First-principles data

Compound, Case, Method, Remark, Result
"bilayer MgBr2 (parallel, AbC BcA stacking)", "stacking sequence read from the bottom up, capital letters denote anions", r2SCAN+rVV10, not checked against measurements, total energy referenced to the AbC AbC stacking order 0.92 meV per unit cell
a bilayer of SnSSe (Se-Sn-S from the bottom) on SnS2 in AbC BcA stacking, "sites lettered from the bottom, anions in capitals, strained to a common lattice", optB86b-vdW, not checked against measurements; sensitive to the choice of valence shells, total energy referenced to the AbC AbC stacking order 18.89 meV per unit cell; distance from the top atomic plane of the lower layer to the bottom atomic plane of the upper layer 3.106 Å